Simulation summary

- La-doped wurtzite AlN with La on 16.7% of cation sites, (0001) growth plane, +3% biaxial strain, disorder represented by a single quasi-random Al40La8N48 supercell: r²SCAN+rVV10 (remark: this method missed its lab check) thickness coupling coefficient kt² 8.2 %
- Gd-doped wurtzite Ga0.75Sc0.25N with Gd on 12.5% of cation sites, stress-free, Ga30Sc12Gd6N48 SQS supercell, one configuration: PBEsol (remark: not checked against measurements) thickness coupling coefficient kt² 14.4 %
- wurtzite AlN with In on 33.3% of the cation sites, (0001) film at -2% biaxial strain, one quasi-random Al32In16N48 cell: r²SCAN+rVV10 (remark: this method missed its lab check) thickness coupling coefficient kt² 2.9 %
- Y-doped wurtzite Al0.75Sc0.25N with Y on 16.7% of cation sites, (0001) growth plane, +3% biaxial strain, disorder represented by a single quasi-random Al28Sc12Y8N48 supercell: r²SCAN+rVV10 (remark: this method missed its lab check) thickness coupling coefficient kt² 33.3 %